Computed values

NbWSe4 [P-6m2], P substituting for Se (next to 3 W), 1 in 16 / rev-vdW-DF2 / density of states within about 0.4 eV of the Fermi level: 0.542 states/eV per atom
Hf2SnSiO8 [I-4m2] / HSE06@PBE / calculated band gap: 5.32 eV
monoclinic AlGa<sub>2</sub>Li<sub>3</sub>S<sub>3</sub>Se<sub>3</sub> [Cm, #8] / DFT (PBEsol) / calculated smallest direct gap: 1.058 eV
hexagonal NaPt<sub>2</sub>Se<sub>3</sub> (sodium platinum selenide) [P6<sub>3</sub>mc, #186], neutral sodium-on-platinum antisite (Na<sub>Pt</sub>) (6-fold site), 24 atoms/cell / DFT (PBE) (remark: doubtful: the moment doesn't fit the electron count, so bands are partly filled on this k-mesh) / net spin moment of the cell: 0.773 μB / largest spin moment on one atom: 0.123 μB
orthorhombic AsGa<sub>3</sub>Sb<sub>2</sub>(100) [Imm2, #44], d<sub>slab</sub> = 6.4 Å / DFT (LDA) / calculated band gap: 0.00 eV
Ge<sub>3</sub>N<sub>4</sub>, film, in (0001) orientation,, roughly 8 Å in thickness, outermost N sites occupied by As / DFT (PBE) / mean distance to the nearest neighbour: 1.847 Å / height between the outermost atoms: 9.023 Å / distance from a replaced site to the nearest atom of the rest of the film: 2.489 Å
orthorhombic MgGaAlO<sub>4</sub> (magnesium gallium aluminum oxide) [Imma, #74], neutral gallium monovacancy (V<sub>Ga</sub>), 28 atoms/cell / DFT (PBEsol) / net spin moment of the cell: 3 μB / largest spin moment on one atom: 0.368 μB
hcp Ru [P63/mmc], neutral O interstitial, 36-atom cell / DFT (PBE) / density of states within about 0.4 eV of the Fermi level: 0.850 states/eV per atom
laitakarite (Bi4Se3) [R-3m] / PBE+D3(BJ) / calculated gap between filled and empty levels: 0.066 eV
WSSe [P-3m1], sheet, 1 layer / DFT (LDA) (remark: doubtful) / hole mass (harmonic mean over directions): 2.717 m_e
trigonal Na<sub>2</sub>MnN<sub>2</sub> (sodium manganese nitride) [P-3m1, #164], (11-20)-oriented surface, d<sub>slab</sub> = 8.9 Å / DFT (LDA) / work function: 1.57 eV
D024 HfPd3 [P63/mmc], neutral Pd-on-Hf antisite (site 2 of 2), 32-atom cell / DFT (r2SCAN) / density of states within about 0.4 eV of the Fermi level: 0.265 states/eV per atom
6R-CaSi<sub>2</sub> [R-3m, #166], calcium-site lanthanum (La<sub>Ca</sub>), 1 in every 8 substituted / DFT (r2SCAN) / substitution energy: -0.29 eV
hexagonal TaWN<sub>2</sub> (tantalum tungsten nitride) [P-6m2, #187], neutral tantalum monovacancy (V<sub>Ta</sub>), 36-atom supercell, referenced to the pure elements / PET-MAD-S 1.6 (machine-learned potential) / formation energy: -0.97 eV
Ni2InSb [Pmn21] / DFT (PBE) / volume: 17.0 Å³/atom
B2 CoAl [Pm-3m] / DFT (PBE) / density of states within about 0.2 eV of the Fermi level: 0.396 states/eV per atom
trigonal Sn<sub>3</sub>N<sub>4</sub> (tin nitride) [P31c, #159], nitrogen-site carbon (C<sub>N</sub>) (site 4 of 4), 1 in every 16 substituted / DFT (PBEsol) / calculated widest gap near the Fermi level: 0.327 eV / calculated gap between filled and empty levels: 0.327 eV [experiment: undoped Sn3N4 (γ, spinel, Fd-3m): band gap = 1.55 eV]
cubic AsIn [F-43m, #216], neutral indium monovacancy (V<sub>In</sub>), In-rich environment, 32 atoms per supercell / DFT (PBE) (remark: doubtful: it includes the strain energy of another functional's geometry) / formation energy: 2.75 eV
beta-MnO2 [P42/mnm], Sn substituting for Mn, 1 in 8 / DFT (PBEsol) / substitution energy: 1.01 eV
cubic VFeCoAl intermetallic [F-43m, #216], (110)-oriented surface, d<sub>slab</sub> = 7.9 Å / DFT (LDA) / density of states within about 0.2 eV of the Fermi level: 0.792 states/eV per atom / largest spin moment on one atom: 0.002 μB
trigonal Ge<sub>2</sub>SeSnTe<sub>2</sub> [P3m1, #156] / DFT (PBE) (remark: doubtful: it includes the strain energy of another functional's geometry) / formation energy: -0.17 eV/atom
monoclinic GeS<sub>4</sub>Se<sub>4</sub>SiSn<sub>2</sub> [C2, #5] / MACE-MPA-0 (machine-learned potential) / shear modulus (Hill average): 10.44 GPa / Young's modulus (Hill average): 25.81 GPa / highest zone-centre vibration of the computed cell: 471.3 cm⁻¹ / energy of mixing from SnGeS2Se2 and SnSiS2Se2 in the C2 structure: 0.271 meV/atom / Poisson's ratio (Hill average): 0.236 / longitudinal speed of sound in a polycrystal: 2.828 km/s
monoclinic SeTe [P2, #3] / DFT (LDA) (remark: doubtful) / energy of mixing from Te and Se in the P3121 structure: 8.677 meV/atom
Heusler Cu<sub>2</sub>InSc [Fm-3m, #225] / DFT (PBEsol) / lattice constant a: 6.308 Å / density: 7.591 g/cm³ / mean distance to the nearest neighbour: 2.731 Å / shortest distance between two atoms: 2.731 Å [experiment: a = 6.362 Å (MnCu2Al type)]